Simulation summary

compound	symmetry	method	remark	E_f [eV per atom]
GaAl4P4As	R3m	AM05	doubtful: it includes the strain energy of another functional's geometry	-0.48